## Mn3Ga4 in C2/m
DFT-r2SCAN results
formation energy: -0.15 eV per atom

## AgMg2AlSe4 in Pmn21
r2SCAN+rVV10 results
formation energy: -1.08 eV per atom

## Ti3TlC2 in P63/mmc
DFT-r2SCAN results
formation energy: -0.81 eV per atom

## SrTi(BO3)2 in R-3
DFT-r2SCAN results
formation energy: -3.05 eV per atom

## Sc2ZnS in Cmcm
DFT-r2SCAN results
formation energy: -1.25 eV per atom

## Al3O3N in R-3m
DFT-r2SCAN results
formation energy: -2.77 eV per atom

## HoAs in Fm-3m
DFT-r2SCAN results
formation energy: -1.81 eV per atom
measured: formation enthalpy -72 kcal/mol (298 K)

## Na3BN2 in P21/c
DFT-r2SCAN results
formation energy: -0.65 eV per atom

## Sr3RhSn3 in C2/m
DFT-r2SCAN results
formation energy: -0.73 eV per atom

## ζ-Fe2N-type W2C
DFT-r2SCAN results
formation energy: -0.01 eV per atom
measured: W2C (phase not stated): formation enthalpy -6.3 kcal/mol, or -0.0911 eV/atom (298 K, combustion calorimetry)

## Ta2VRu in Fm-3m
DFT-r2SCAN results
formation energy: -0.32 eV per atom

## MgInAlS4 in I-4
r2SCAN+rVV10 results
formation energy: -1.20 eV per atom

## Ni6AlSn in Fm-3m
DFT-r2SCAN results
formation energy: -0.24 eV per atom

## GeSb4Po7 in P-3m1
r2SCAN+rVV10 results
formation energy: -0.02 eV per atom

## Rb2AgVSe4 in Fddd
r2SCAN+rVV10 results
formation energy: -1.01 eV per atom

## HgPdSeO6 in P-31c
r2SCAN+rVV10 results
formation energy: -0.58 eV per atom

## GdCoC in P42/mmc
DFT-r2SCAN results
formation energy: -0.29 eV per atom

## CdBeGe2N4 in I-4
DFT-r2SCAN results
formation energy: -0.30 eV per atom

## crichtonite-type BaMn3Ti18O38
r2SCAN+U results
formation energy: -3.18 eV per atom

## 24R-SiC
DFT-r2SCAN results
formation energy: -0.30 eV per atom
measured: SiC (phase not stated): formation enthalpy -65.29 kJ/mol (298.15 K)

## Ta2Cr2C3 in R-3m
DFT-r2SCAN results
formation energy: -0.37 eV per atom

## Ti3NbAl2 in P-3m1
DFT-PBEsol results
formation energy: -0.32 eV per atom

## chalcopyrite ZnGeSb2
DFT-r2SCAN results
formation energy: -0.06 eV per atom

## RuIn2 in Fddd
DFT-r2SCAN results
formation energy: -0.03 eV per atom